First-principles data

crystal  symmetry  system  theory  remark  CQ(⁷⁵As) [MHz]  asymmetry parameter of the electric-field-gradient (EFG) tensor
zinc-blende GaAs  F-43m  As on Ga's site next to Te on As's site, charge 0, spin 1/2, about C3v symmetry, nucleus: As with 4 Ga at 2.45 to 2.46 Å, 6.15 Å from the atom with the most spin, mean of 6 alike  HSE06  rough, as it's sensitive to the k-mesh  5.45  0.42